DFT results

Formula & Case & Theory & Remark & Lowest helium-ion bombardment energy capable of producing the threshold recoil [eV] & Lowest neon-ion bombardment energy capable of producing the threshold recoil [eV] & Lowest argon-ion bombardment energy capable of producing the threshold recoil [eV] & Lowest krypton-ion bombardment energy capable of producing the threshold recoil [eV] & Lowest xenon-ion bombardment energy capable of producing the threshold recoil [eV] & Knock-on threshold (incident electron energy) [keV] \\
\hline
silicon (100) (clean p(2×2) asymmetric-dimer starting surface, HBr uptake 5.1 nm⁻²) & recoil ejection of H from the surface, 1.18 nm² slab at 0 K, H launched along the outward normal from 1.07 Å below the top atom, 1 bond to substrate Si & r2SCAN molecular dynamics & this method missed its lab check on differences between elements' cohesive energies; from the kinematics of one elastic head-on hit from behind, so not a sputtering threshold & 5.96 & 21.1 & 39.9 & 81.5 & 127 & 1.76 \\
2×1-reconstructed Si0.5Ge0.5(100) with one H on each dimer atom, modified by H-to-Cl replacement at 4.9 per nm² & recoil ejection of Cl from the surface, 1.22 nm² slab at 0 K, outermost Cl launched along the outward normal, 1 bond to substrate Ge & r2SCAN molecular dynamics & not checked against measurements; from the kinematics of one elastic head-on hit from behind, so not a sputtering threshold & 10.7 & 4.23 & 3.93 & 4.69 & 5.85 & 59.8 \\
bare (110) surface of rutile TiO2 & recoil ejection of O from the surface, O bonded to 3 Ti atoms of the slab and 1.11 Å lower than the highest atom, initial velocity along the outward normal, 1.15 nm² supercell, T = 0 K & r2SCAN molecular dynamics & not checked against measurements; from the kinematics of one elastic head-on hit from behind, so not a sputtering threshold & 16.5 & 10.7 & 13.0 & 19.7 & 27.3 & 72.1 \\
bare InP(110) & recoil ejection of In from the surface, kick 25° from the outward normal at a random open azimuth to the In atom, which has 3 In-P bonds to the surface and lies 0.64 Å below the highest atom, 1.47 nm² cell at 0 K & r2SCAN molecular dynamics & not checked against measurements; from the kinematics of one elastic head-on hit from behind, so not a sputtering threshold & 50.7 & 13.0 & 8.61 & 6.76 & 6.63 & 273 \\
initially clean Al(111) with 1.2 F atoms added per nm² & recoil ejection of F from the surface, 0.83 nm² slab at 0 K, outermost F launched along the outward normal, 1 bond to substrate Al & r2SCAN molecular dynamics & this method missed its lab check on differences between elements' cohesive energies; the fragment may still share charge with the slab where its flight was stopped; from the kinematics of one elastic head-on hit from behind, so not a sputtering threshold & 11.0 & 6.32 & 7.22 & 10.5 & 14.3 & 52.0 \\
Cl-for-OH exchanged (3.4 nm⁻²) reconstructed amorphous InGaZnO4 with OH & recoil ejection of Zn from the surface, kick along the outward normal to Zn, 3 Zn-O and 1 Zn-Cl bonds to the surface, 1.79 Å below the highest atom, 1.16 nm² cell at 0 K & r2SCAN molecular dynamics & not checked against measurements; it probably has to squeeze past another atom; a learned potential made the glass; from the kinematics of one elastic head-on hit from behind, so not a sputtering threshold & 65.3 & 19.7 & 15.1 & 14.4 & 16.0 & 322 \\